DFT results

With PBE, we obtain for the (11-20) surface of sodium bismuth sulfide NaBiS<sub>2</sub> (R-3m, #166) (film 8.1 angstroms in thickness) an E<sub>vac</sub> − E<sub>VBM</sub> of 4.9 eV.
With PBE, we obtain for ordered CdZnSn<sub>0.5</sub>Ge<sub>0.5</sub>O<sub>4</sub> (Pmm2, #25) an average bond length from Ge to its 6 closest atoms of 2.006 Å.
With r²SCAN, we obtain for the (10-10) surface of cadmium magnesium zinc oxide Cd<sub>3</sub>MgZn<sub>2</sub>O<sub>6</sub> (P31m, #157) (film 15.2 angstroms in thickness) an E<sub>vac</sub> − E<sub>VBM</sub> of 5.8 eV.
Calculations on neutral Rb on the Cs site in ordered Cs<sub>0.5</sub>Rb<sub>0.5</sub>H (R-3m, #166) (supercell size: 28 atoms) with LDA yield a calculated widest gap in the density of states around E<sub>F</sub> of 2.066 eV and a calculated occupied-unoccupied gap of 2.066 eV.